Calculated properties

HSE06 ΔSCF on r2SCAN+rVV10 geometries gives a C atom (bonded to 3 H and Si; one of 6 alike) of gaseous hexamethyldisilazane (SiMe3(NHSiMe3)) (isolated molecular species) a core-level C 1s binding energy (from the vacuum level, calibrated to one measured line) of 289.62 eV and a core-level C 1s binding-energy shift (relative to C bonded to 4 H in gaseous CH4) of -1.22 eV.
r2SCAN ΔSCF on r2SCAN+rVV10 geometries predicts that a C atom (bonded to 3 H and N; one of 8 alike) of intact adsorbed Hf(NMe2)4 on uncovered (111) face of rhodium (areal coverage of 1.01 per square nanometer) (remark: its lab check passed, but had no case like this) has a core-level C 1s binding energy (from the Fermi level, calibrated to one measured line) of 285.41 eV.
r2SCAN ΔSCF on r2SCAN+rVV10 geometries gives a C atom (in a molecule with no bond to the surface; bonded to 2 H, O and C) of intact adsorbed BuOH on (101) face of alpha-cristobalite SiO$_{2}$ carrying 4.9 hydroxyls per square nanometre as single silanols (areal coverage of 0.61 per square nanometer) (remark: its lab check passed, but had no case like this) a core-level C 1s binding energy (from the vacuum level of the adsorbate-free surface, calibrated to one measured line) of 292.27 eV.
PBEsol ΔSCF on r2SCAN+rVV10 geometries gives a C atom (bonded to 4 C) of intact adsorbed tBuCOOH on uncovered (111) face of copper (areal coverage of 1.14 per square nanometer) (remark: its lab check passed, but had no case like this; the hole is probably overscreened in this small cell; a charge-transfer final state, so the main line may lie higher) a core-level C 1s binding energy (from the Fermi level, calibrated to one measured line) of 285.97 eV.
RPBE ΔSCF on r2SCAN+rVV10 geometries predicts that a C atom (in CO; bonded to O, and to 3 Co of the surface) of the adsorbed product of the step Ru(dmbd)(CO)3 → Ru(dmbd)(CO)2* + CO* (dmbd = 2,3-dimethylbutadiene) on uncovered (0001) face of cobalt (areal coverage of 1.19 per square nanometer) (remark: its lab check passed, but had no case like this; the product may have lower forms) has a core-level C 1s binding energy (from the Fermi level, calibrated to one measured line) of 285.09 eV.
r2SCAN ΔSCF on r2SCAN+rVV10 geometries predicts that a C atom (in C3H9Si; bonded to 3 H and Si; one of 3 alike) of the adsorbed product of the step N-H* + SiMe3(NMe2) → N-SiMe3* + HNMe2 on β-Si3N4(10-10) with 4.5 NH2 and 4.5 NH per nm² (coverage 0.76 per nm²) (remark: its lab check passed, but had no case like this; the product may have lower forms) has a core-level C 1s binding energy (from the vacuum level of the adsorbate-free surface, calibrated to one measured line) of 288.63 eV.
PBEsol ΔSCF on r2SCAN+rVV10 geometries gives a C atom (in C6H18N3Sn; bonded to 3 H and N; one of 6 alike) of reacted Sn(NMe2)4 (split into C6H18N3Sn (on Ir) and C2H6N (on Ir)) on uncovered (111) face of iridium (areal coverage of 0.98 per square nanometer) (remark: its lab check passed, but had no case like this; other products may be lower) a core-level C 1s binding energy (from the Fermi level, calibrated to one measured line) of 285.23 eV.
r2SCAN ΔSCF on r2SCAN+rVV10 geometries predicts that a C atom (in C2H6Si; bonded to 3 H and Si, and to W of the surface) of the adsorbed product of the step SiMe3* → SiMe2* + Me* (earlier: SiMe3(NMe2) dissociates at its bond to NMe2) on uncovered (110) face of tungsten (areal coverage of 0.88 per square nanometer) (remark: its lab check passed, but had no case like this; the product may have lower forms) has a core-level C 1s binding energy (from the Fermi level, calibrated to one measured line) of 283.96 eV.
RPBE ΔSCF on r2SCAN+rVV10 geometries gives a C atom (bonded to 3 H and Al; one of 2 alike) of intact adsorbed AlMe2Cl on TiN(111) with a mixed O/OH termination (O:OH = 2:1) filling all sites of the next N layer (areal coverage of 1.08 per square nanometer) (remark: its lab check passed, but had no case like this; an idealized termination; the hole is probably overscreened in this small cell) a core-level C 1s binding energy (from the Fermi level, calibrated to one measured line) of 283.83 eV.
r2SCAN ΔSCF on r2SCAN+rVV10 geometries gives a C atom (bonded to 3 H and C; one of 3 alike) of intact adsorbed GaEt3 on bare Mo(110) (coverage 0.89 per nm²) (remark: its lab check passed, but had no case like this; at best metastable, as a reacted form is lower) a core-level C 1s binding energy (from the Fermi level, calibrated to one measured line) of 284.63 eV.
PBEsol ΔSCF on r2SCAN+rVV10 geometries predicts that a C atom (in C8H24N4Zr; bonded to 3 H and N; one of 8 alike) of reacted Zr(NMe2)4 (split into C6H18ClN3Zr (with Cl from the slab, with no bond to the surface) and C2H6N (on Si)) on Si(100)-(2×1) with the dangling bond of every dimer atom saturated by one Cl (areal coverage of 0.85 per square nanometer) (remark: its lab check passed, but had no case like this; other products may be lower) has a core-level C 1s binding energy (from the vacuum level of the adsorbate-free surface, calibrated to one measured line) of 290.96 eV.
PBEsol ΔSCF on r2SCAN+rVV10 geometries gives a C atom (bonded to H and 2 C) of intact adsorbed acetylacetone (enol) on clean m-ZrO$_{2}$($\bar{1}$11) (areal coverage of 0.75 per square nanometer) (remark: its lab check passed, but had no case like this; at best metastable, as a reacted form is lower) a core-level C 1s binding energy (from the vacuum level of the adsorbate-free surface, calibrated to one measured line) of 288.79 eV.
RPBE ΔSCF on r2SCAN+rVV10 geometries gives a C atom (in C5CrO5; bonded to O and Cr, and to Ni of the surface) of reacted Cr(CO)6 (split into C5CrO5 (on Ni and Si) and CO (on Ni)) on bare (010) surface of NiSi (space group Pnma, b < a and b < c) (areal coverage of 0.89 per square nanometer) (remark: its lab check passed, but had no case like this; the thin slab distorts; the surface is metastable, as it has a lower form; other products may be lower) a core-level C 1s binding energy (from the Fermi level, calibrated to one measured line) of 285.74 eV.
r2SCAN ΔSCF on r2SCAN+rVV10 geometries gives a C atom (bonded to 2 H and 2 C; one of 2 alike) of intact adsorbed BuSH on hydroxylated ($\bar{1}$11) face of monoclinic-phase HfO$_{2}$ bearing 2.3 terminal and 2.3 bridging OH groups per square nanometer (areal coverage of 0.76 per square nanometer) (remark: its lab check passed, but had no case like this) a core-level C 1s binding energy (from the vacuum level of the adsorbate-free surface, calibrated to one measured line) of 289.89 eV.
r2SCAN ΔSCF on r2SCAN+rVV10 geometries predicts that a C atom (in C5H7O2; bonded to 3 H and C; one of 2 alike) of reacted acetylacetone (enol) (split into C5H7O2 (on Ga) and H (on N)) on clean GaN(10$\bar{1}$0) surface (areal coverage of 1.01 per square nanometer) (remark: its lab check passed, but had no case like this; other products may be lower) has a core-level C 1s binding energy (from the vacuum level of the adsorbate-free surface, calibrated to one measured line) of 290.02 eV.
r2SCAN ΔSCF on r2SCAN+rVV10 geometries gives a C atom (in C6H12; bonded to H and 2 C, and to Ru of the surface; C-C 1.49 to 1.54 Å, C-surface Ru 2.17 Å) of reacted 3-hexyne (turned into C6H11 (with H from the slab, on H and Ru)) on Ru(0001) with 1 ML of H in fcc sites (areal coverage of 0.99 per square nanometer) (remark: its lab check passed, but had no case like this; other products may be lower) a core-level C 1s binding energy (from the Fermi level, calibrated to one measured line) of 283.54 eV.
HSE06 ΔSCF on r2SCAN+rVV10 geometries gives a C atom (bonded to 2 H and C, and to Al of the surface) of intact adsorbed AlEt3 on a-Al$_{2}$O$_{3}$ (7.2 F/nm²) (areal coverage of 0.90 per square nanometer) (remark: its lab check passed, but had no case like this; one small patch, and a learned potential made the glass; the surface is metastable, as it has a lower form; partly dissociated, with a bond stretched by over 18%; a bond of the surface opens) a core-level C 1s binding energy (from the vacuum level of the adsorbate-free surface, calibrated to one measured line) of 290.46 eV.
RPBE ΔSCF on r2SCAN+rVV10 geometries gives a C atom (bonded to 3 H and N; C-N 1.45 Å; one of 2 alike) of intact adsorbed Ti(NMe2)4 on clean NiAl(110) surface (areal coverage of 1.08 per square nanometer) (remark: its lab check passed, but had no case like this; the hole is probably overscreened in this small cell; a charge-transfer final state, so the main line may lie higher) a core-level C 1s binding energy (from the Fermi level, calibrated to one measured line) of 286.37 eV.
RPBE ΔSCF on r2SCAN+rVV10 geometries predicts that a C atom (bonded to 2 H, C and Al; one of 3 alike) of gaseous triethylaluminium (AlEt3) (isolated molecule) (remark: its lab check passed, but lacked some of these elements) has a core-level C 1s binding energy (from the vacuum level, calibrated to one measured line) of 289.33 eV and a core-level C 1s binding-energy shift (relative to C bonded to 4 H in gaseous CH4) of -1.51 eV.
r2SCAN ΔSCF on r2SCAN+rVV10 geometries gives a C atom (in C6H18N3Si; bonded to 3 H and N; C-N 1.45 Å; one of 5 alike) of reacted SiH(NMe2)3 (split into C6H18N3Si (on O and Zn) and H (on Ga)) on bare amorphous InGaZnO4 (coverage 0.86 per nm²) (remark: its lab check passed, but had no case like this; one small patch, and a learned potential made the glass; other products may be lower) a core-level C 1s binding energy (from the vacuum level of the adsorbate-free surface, calibrated to one measured line) of 291.79 eV.
r2SCAN ΔSCF on r2SCAN+rVV10 geometries gives a C atom (bonded to H, 2 C and Mn; C-C 1.41 to 1.43 Å, C-Mn 2.14 Å; one of 2 alike) of gaseous tricarbonyl(methylcyclopentadienyl)manganese (Mn(MeCp)(CO)3) (isolated molecule) (remark: its lab check passed, but lacked some of these elements) a core-level C 1s binding energy (from the vacuum level, calibrated to one measured line) of 290.98 eV, a core-level C 1s binding-energy shift (relative to C bonded to 4 H in gaseous CH4) of 0.13 eV, an initial-state part of the C 1s shift (relative to C bonded to 4 H in gaseous CH4) of 1.76 eV and a final-state (screening) part of the C 1s shift (relative to C bonded to 4 H in gaseous CH4) of -1.63 eV.
PBEsol ΔSCF on r2SCAN+rVV10 geometries predicts that a C atom (bonded to 3 H and Al; one of 2 alike) of intact adsorbed AlMe3 on uncovered (111) face of CoSi$_{2}$ with a terminal silicon–cobalt–silicon trilayer (areal coverage of 0.91 per square nanometer) (remark: its lab check passed, but had no case like this; at best metastable, as a reacted form is lower) has a core-level C 1s binding energy (from the Fermi level, calibrated to one measured line) of 282.95 eV.
PBEsol ΔSCF on r2SCAN+rVV10 geometries predicts that a C atom (in CH3; bonded to 3 H, and to Si of the surface) of reacted InMe3 (split into C2H6In (on Ge and O) and CH3 (on Si)) on Si0.5Ge0.5(100), with OH on each dimer's Si and H on its Ge, on alternate sides of the row (coverage 0.82 per nm²) (remark: its lab check passed, but had no case like this; one random arrangement of the alloy; other products may be lower) has a core-level C 1s binding energy (from the vacuum level of the adsorbate-free surface, calibrated to one measured line) of 288.31 eV.
PBEsol ΔSCF on r2SCAN+rVV10 geometries predicts that a C atom (in C4F3; bonded to 2 F and C) of reacted hexafluorobutadiene (split into 3 × F (on Al and Ru) and C4F3 (on Al and Ru)) on clean RuAl(110) surface (areal coverage of 1.00 per square nanometer) (remark: its lab check passed, but had no case like this; other products may be lower) has a core-level C 1s binding energy (from the Fermi level, calibrated to one measured line) of 288.04 eV.
HSE06 ΔSCF on r2SCAN+rVV10 geometries predicts that a C atom (bonded to 3 H and Zr) of gaseous methoxo(methyl)bis(methylcyclopentadienyl)zirconium (Zr(MeCp)2Me(OMe)) (isolated molecular species) (remark: its lab check passed, but lacked some of these elements) has a core-level C 1s binding energy (from the vacuum level, calibrated to one measured line) of 288.16 eV and a core-level C 1s binding-energy shift (relative to C bonded to 4 H in gaseous CH4) of -2.68 eV.
PBEsol ΔSCF on r2SCAN+rVV10 geometries predicts that a C atom (in C2H5S; bonded to 3 H and C) of the adsorbed product of the step OH* + EtSH → SEt* + H2O on hydroxylated anatase TiO2(001), with 4.7 terminal OH per nm² (coverage 0.78 per nm²) (remark: its lab check passed, but had no case like this; the real surface's full reconstruction is left out; the product may have lower forms) has a core-level C 1s binding energy (from the vacuum level of the adsorbate-free surface, calibrated to one measured line) of 289.81 eV.
r2SCAN ΔSCF on r2SCAN+rVV10 geometries gives a C atom (bonded to 2 H, C and Se; one of 2 alike) of gaseous diethylselenium (SeEt2) (isolated molecular species) (remark: its lab check passed, but lacked some of these elements) a core-level C 1s binding energy (from the vacuum level, calibrated to one measured line) of 290.85 eV, a core-level C 1s binding-energy shift (relative to C bonded to 4 H in gaseous CH4) of 0.01 eV, an initial-state part of the C 1s shift (relative to C bonded to 4 H in gaseous CH4) of 1.29 eV and a final-state (screening) part of the C 1s shift (relative to C bonded to 4 H in gaseous CH4) of -1.28 eV.
PBEsol ΔSCF on r2SCAN+rVV10 geometries gives a C atom (bonded to 3 H and As; one of 3 alike) of gaseous trimethylarsine (AsMe3) (isolated molecular species) (remark: its lab check passed, but lacked some of these elements) a core-level C 1s binding energy (from the vacuum level, calibrated to one measured line) of 290.13 eV and a core-level C 1s binding-energy shift (relative to C bonded to 4 H in gaseous CH4) of -0.71 eV.